a-In-Ga-O (cation ratio In:Ga = 2:1), O atom (bonded to 2 In and 1 Ga; 2.66 Å from the defect) at an O vacancy holding one H (charge -1; as H on metal; the missing O was bonded to 2 In and 1 Ga; nearest metals Ga at 1.8 Å, In at 2.0 Å, In at 2.4 Å, In at 3.4 Å and In at 3.5 Å) by LAK on r2SCAN geometries (remark: such values missed their lab check; a learned potential made the glass; it may ionize in a larger cell; metals trap two of the electrons, and in HSE06 such forms are almost never as stable as charge +1; includes a lasting rearrangement of the glass) -> quadrupole coupling C_Q of ¹⁷O 3.58 MHz
a-Ga-Zn-O (cation ratio Ga:Zn = 2:1), O atom (bonded to 1 Ga and 2 Zn; 2.53 Å from the defect) at an O vacancy (charge 0; the missing O was bonded to 2 Ga and 1 Zn; nearest metals Ga at 1.4 Å, Ga at 1.7 Å, Zn at 2.3 Å, Ga at 3.1 Å and Ga at 3.1 Å) by LAK on r2SCAN geometries (remark: such values missed their lab check; a learned potential made the glass) -> quadrupole coupling C_Q of ¹⁷O 3.65 MHz
amorphous 3:2:1 indium-gallium-zinc oxide, O atom (bonded to 3 Ga; 3.71 Å from the defect) at interstitial H (charge -1; as a hydroxyl; nearest metals Ga at 2.6 Å, Ga at 2.6 Å, In at 2.6 Å, Ga at 2.6 Å and In at 2.7 Å) by HSE06 on r2SCAN geometries (remark: such values missed their lab check; a learned potential made the glass; it may ionize in a larger cell; metals trap two of the electrons, and in HSE06 such forms are almost never as stable as charge +1) -> quadrupole coupling C_Q of ¹⁷O 6.46 MHz
InGaZnO4 (amorphous, quench rate = 3 K/ps), O atom (neighbours Ga at 1.81 Å (which has 4 O), Zn at 1.88 Å (4 O), In at 2.10 Å (5 O); 3.72 Å from the defect) at an O vacancy with one H 3.6 Å away (charge -1; as H on metal; the missing O was bonded to 2 In and 1 Zn; the metals nearest to the vacant site are Zn at 1.4 Å, Ga at 1.5 Å, In at 2.4 Å, Zn at 2.9 Å and Zn at 3.5 Å) by LAK on r2SCAN geometries (remark: such values missed their lab check; a learned potential made the glass; metals trap two of the electrons, and in HSE06 such forms are almost never as stable as charge +1) -> quadrupole coupling C_Q of ¹⁷O 5.20 MHz, field-gradient asymmetry η 0.39